With r²SCAN+rVV10, we obtain for tetragonal BiOBr (space group P4/nmm) a rms displacement along one axis at 0 K (Bi) of 0.033 Å, a rms displacement along one axis at 0 K (O) of 0.056 Å and a rms displacement along one axis at 0 K (Br) of 0.047 Å.